Computed values

Task: estimate the r2SCAN+U result for MnP₄O₁₁ [P1̄, #2] (remark: the magnetic order is undecided).
Answer: net spin moment 0.00 Bohr magnetons per atom

Q: What does r2SCAN give for NaBC [P6₃/mmc, #194]?
A: The net spin moment is 0.00 Bohr magnetons per atom.

Task: estimate the r2SCAN result for Mn₂SrAs₂ [P3̄m1, #164].
Answer: net spin moment 0.00 Bohr magnetons per atom

Task: estimate the PBEsol result for Ni₃MgSi₂ [P6₃/mmc, #194].
Answer: net spin moment 0.00 Bohr magnetons per atom

Task: estimate the r2SCAN result for gamma-Ca₂SiO₄.
Answer: net spin moment 0.00 Bohr magnetons per atom

Q: What does r2SCAN give for PbCu₂La₂ [Cmmm, #65]?
A: The net spin moment is 0.00 Bohr magnetons per atom.

Experiment gives Fe3C (cementite, Pnma) a saturation moment per atom of 1.2 μB (291 K, average per Fe atom at 18 C).
Q: What does r2SCAN give for epsilon-Fe₃C?
A: The net spin moment is 1.75 Bohr magnetons per atom.

Q: What does r2SCAN give for PrMnRhSi2 [I-4m2] (remark: 4f moments left out)?
A: The net spin moment is 0.00 Bohr magnetons per atom.

Q: What does r2SCAN give for galena (PbS)?
A: The net spin moment is 0.00 Bohr magnetons per atom.

Q: What does r2SCAN+rVV10 give for Cd₅TeS₄ [P3m1, #156]?
A: The net spin moment is 0.00 Bohr magnetons per atom.

Task: estimate the r2SCAN+U result for Ni₂MgO₄ [I4₁/amd, #141].
Answer: net spin moment 0.29 Bohr magnetons per atom

Q: What does r2SCAN give for wolframite-type MoMnO₄?
A: The net spin moment is 0.00 Bohr magnetons per atom.

Task: estimate the r2SCAN result for LiNbO3-type ZnSnO3 [R3c].
Answer: net spin moment 0.00 Bohr magnetons per atom

Q: What does r2SCAN give for SrBa₃N₂F₂ [R3m, #160]?
A: The net spin moment is 0.00 Bohr magnetons per atom.

Q: What does r2SCAN+rVV10 give for CrCl₂F [Immm, #71]?
A: The net spin moment is 0.00 Bohr magnetons per atom.

Q: What does r2SCAN give for Sn₃ZnRb [Cmcm, #63]?
A: The net spin moment is 0.00 Bohr magnetons per atom.